Calculated properties

DFT-r2SCAN predicts that Mn₂Ag₃Al [P4mm] has a DOS within ~0.2 eV of E_F of 0.366 states/eV per atom, a spin polarization ratio near the Fermi energy of -18.44 % and a highest spin moment of any atom of 4.119 μ_B.